formula  symmetry  case  method  remark  work function [eV]
NaPoSe2  I41/amd  (101) surface, 5.3 Å film  DFT (PBEsol)  -  4.31
Ni1 Ru4 (0 0 1) surface  Immm  d_slab = 6.5 Å  DFT-LDA  -  4.65
Ba2 Bi2 In2 P1 (0 1 0) surface  C2/m  d_slab = 8.6 Å  DFT (PBEsol)  -  3.89
Ir1 V5 (0 1 0) surface  Cmmm  d_slab = 12.5 Å  hybrid DFT (HSE06)  -  4.86
Pt4In  Imma  (001) surface, 6.9 Å film  r2SCAN+D3(BJ)-ATM+SOC  -  4.65
Co1 P1 S1 (0 1 0) surface  Pmn2_1  d_slab = 13.1 Å  DFT-LDA  -  5.36
Cr1 Pt5 (1 1 0) surface  P4/mmm  d_slab = 5.7 Å  DFT (r2SCAN)  doubtful  5.32
Au4 Mg1 Y1 Zn2 (11-20) surface  R-3m  d_slab = 9.0 Å  DFT (PBEsol)  -  4.29